{"formula": "trigonal Zn4CdMgTe6", "sg": "P3m1", "case": "neutral Te vacancy (site 1 of 6), 48 atoms per supercell", "xc": "r2SCAN", "avg. 1NN radial relaxation around the defect (+ outward, − inward) [Å]": -0.367, "maximum host-atom displacement Δr_max [Å]": 0.669}